Computed values

An O atom (neighbours Zn at 1.86 Å (which has 3 O), Ga at 1.87 Å (4 O), Ga at 1.91 Å (4 O); 2.46 Å from the defect) at an O vacancy (charge 0; the missing O was bonded to 2 Ga and 2 Zn; nearest metals Ga at 1.4 Å, Zn at 1.6 Å, Zn at 2.3 Å, Ga at 2.4 Å and Zn at 3.5 Å) in amorphous-phase InGaZnO₄ was studied in r²SCAN (remark: not checked against measurements; a learned potential made the glass; with the core hole its sign may differ), where its O 1s BE shift (initial state only) vs. mean O BE of the defect-free film equals 0.87 eV and its O 1s BE shift (initial state only, same atom, defective minus pristine) equals 0.63 eV.